Computed values

Crystal & Case & Functional & Remark & Thermochemical threshold at 0 K [eV] \\
\hline
GeH(NH2) + H⁻ channel of DEA to gaseous GeH2(NH2) & - & B2GP-PLYP-D3(BJ)//ωB97X-D3(BJ) & not checked against measurements & 1.14 \\
formation of the CF3⁺/CF2CFO⁻ ion pair in electron collisions with free C2F5COF molecules & parent molecule: pentafluoropropionyl fluoride & r²SCAN-D4//ωB97X-D3(BJ) & not checked against measurements & 10.40 \\